rev-vdW-DF2 run on MoSnS3Se (P3m1) finished: heat of formation = -0.5 eV/atom
WC run on BiCa4As (I4mm) (remark: doubtful: it includes the strain energy of another functional's geometry) finished: heat of formation = -0.9 eV/atom
revPBE run on FeW3 (R-3m) (remark: doubtful: it includes the strain energy of another functional's geometry) finished: heat of formation = 0.2 eV/atom
PW91 run on Ga2MgN2F2 (F-43m) (remark: doubtful: it includes the strain energy of another functional's geometry) finished: heat of formation = -1.3 eV/atom